BF3 on an unpassivated Si(100) wafer surface, p(2×2) with buckled dimers, adsorbed without dissociation, 0.85/nm² by HSE06-D3//r2SCAN+rVV10 (remark: the same calculation in r2SCAN+rVV10 missed its lab check; at best metastable, as a reacted form is lower in r2SCAN+rVV10) → adsorption energy (negative if bound) -0.27 eV
2H-WSe2:Nb (P63/mmc, [Nb] = 6.7×10²⁰ cm⁻³, 4.17% of W sites), layered bulk, neutral dopants in a periodic supercell, undoped r2SCAN+rVV10 lattice parameters, without SOC by HSE06 on r2SCAN+rVV10 geometries (remark: this method missed its lab check) → calculated change in the band gap (undoped host with as many holes in jellium) -0.030 eV
the gas-phase reaction Ti(NCO)(NMe2)3 → Ti(NMe2)3 + NCO by a collision-limit estimate on ωB97M(2)//PBE0-D3(BJ) (remark: not checked against measurements) → log10 of an upper bound on the high-pressure rate constant in s⁻¹ (200 °C) -35.9, log10 of an upper bound on the high-pressure rate constant in s⁻¹ (300 °C) -26.3, log10 of an upper bound on the high-pressure rate constant in s⁻¹ (400 °C) -19.6
W at the Σ11 (113)[1-10] symmetric tilt grain boundary in fcc Ir, substituting for Ir, 1.17 solute atoms per nm² by r2SCAN + Landauer transport (remark: this method missed its lab check on pure metals' clean boundaries; may not be converged) → specific resistance added to the clean boundary's 0.066 fΩ m², specific resistance 0.351 fΩ m², mean electron reflection probability 41.7 %, Landauer conductance per area 1.188 ×10¹⁵ S/m²
pristine α-Al2O3(0001), O atom (bonded to H and O, and to Al of the surface) of intact adsorbed H2O2, 0.73 nm⁻² coverage by r2SCAN ΔSCF on r2SCAN+rVV10 geometries → initial-state part of the O 1s shift (relative to the substrate's own line) 4.65 eV
cleavage of the Ga–N bond by aqueous OH⁻ in the Ga(OH)2(H2O)-NH2 cluster model of GaN, extra explicit H2O: 3, etchant: 1 mol/L, reaction type: hydrolysis by LC-ωPBE-D3(BJ)/SMD//B3LYP-D4 (remark: this method missed its lab check; includes the metal's uptake of water; the metal may hold too few waters) → Gibbs energy of the reactant complex relative to the separated reactants (25 °C) 7.5 kJ/mol, Gibbs energy of the transition state relative to the separated reactants (Ga-N breaks, 25 °C) 10.8 kJ/mol, Gibbs energy of the product complex relative to the separated reactants (25 °C) 0.5 kJ/mol
amorphous-phase Ga2O3, Ga atom (bonded to 5 O at 1.81 to 2.15 Å), sample 3, generated by quenching, no defect introduced by LAK on r2SCAN geometries (remark: such values missed their lab check; a learned potential made the glass) → quadrupole coupling C_Q of ⁷¹Ga -24.1 MHz
the reaction SiI2CH3* → CH3* + SiI2* on Si-terminated NbSi2(10-12) by harmonic transition-state theory on r2SCAN+rVV10//rev-vdW-DF2 (remark: the same calculation in rev-vdW-DF2 missed its lab check on barriers; the surface itself rearranges) → log10 of the backward rate constant in s⁻¹ (300 °C, per site at unit coverages) -0.4